crystal  case  theory  remark  solute binding energy at the most stable site relative to a substitutional site in bulk NiAl, negative if bound [eV]
Zr substituting for Ni at the Σ5 (310)[001] symmetric tilt grain boundary in CsCl-type NiAl  one solute atom per 0.78 nm²  RPBE  not checked against measurements  -2.26